Calculated properties

Task: estimate the r2SCAN on HSE06 geometries result for Li on Al's site next to Zn on Al's site in wurtzite AlN (space group P63mc) (charge 0, spin 3/2, about Cs symmetry, nucleus: Al with 4 N at 1.87 to 1.89 Å, 1.89 Å from the atom with the most spin, mean of 2 alike, the higher in isotropic coupling's size of 2 such) (remark: the isotropic part lacks core polarization).
Answer: ²⁷Al Fermi contact coupling A_iso -9.03 MHz and ²⁷Al anisotropic hyperfine constant b (A∥ = a + 2b) 0.30 MHz

Q: What does r2SCAN on HSE06 geometries give for the complex formed by a carbon atom occupying an aluminum lattice site and a carbon atom occupying an aluminum lattice site in sapphire (aluminum oxide) (charge +3, spin 1/2, about C1 symmetry, nucleus: Al with 6 O at 1.81 to 2.19 Å, 1.9 Å from the atom with the most spin) (remark: the isotropic part lacks core polarization)?
A: The ²⁷Al Fermi contact coupling A_iso is -17.4 MHz and the ²⁷Al anisotropic hyperfine constant b (A∥ = a + 2b) is 0.91 MHz.